First-principles data

Q: What does RPBE give for the (131) surface of DyNiGe2 in Cmcm?
A: The adsorption energy of H by RPBE is -0.04 eV, the adsorption energy of S by RPBE is -1.44 eV and the adsorption energy of H less that of S by RPBE is 1.40 eV.

Q: What does r2SCAN give for C15 TaV2 in Fd-3m?
A: The energy of formation is -0.12 eV/atom.

Task: estimate the r2SCAN+U result for a (20-3)-oriented Nd8Cr7IrO24 surface in P-1, triclinic.
Answer: surface energy 1.62 J/m2

Q: What does r2SCAN give for Ti2SiC MAX phase?
A: The net moment is 0.00 μB/atom.